DFT results

With rev-vdW-DF2, we obtain for Zn-doped Ru(10-11) (one substitutional Zn in the topmost layer) a height of the zinc atom over the uppermost atoms of the pristine surface of 0.22 Å, a distance of Zn from the ideal lattice position of 0.24 Å, a d$_{min}$(Zn–Ru) of 2.66 Å, a net charge on zinc (Bader partitioning) of 0.20 e and a maximal displacement magnitude among host atoms of 0.06 Å. With rev-vdW-DF2, we obtain for the Zn_Ru defect 4.2 Å beneath the Al/Ru-terminated (110) surface of RuAl a height of the zinc atom over the uppermost atoms of the pristine surface of -4.18 Å, a distance of Zn from the ideal lattice position of 0.04 Å, a d$_{min}$(Zn–Al) of 2.67 Å, a d$_{min}$(Zn–Ru) of 2.88 Å, a net charge on zinc (Bader partitioning) of -0.40 e and a maximal displacement magnitude among host atoms of 0.13 Å. With rev-vdW-DF2, we obtain for the Sc-terminated ScSi(010) surface with one Sc atom at 2.6 Å depth replaced by Zn (axes c < a < b) a height of the zinc atom over the uppermost atoms of the pristine surface of -2.95 Å, a distance of Zn from the ideal lattice position of 0.32 Å, a d$_{min}$(Zn–Si) of 2.53 Å, a net charge on zinc (Bader partitioning) of 0.15 e and a maximal displacement magnitude among host atoms of 0.10 Å.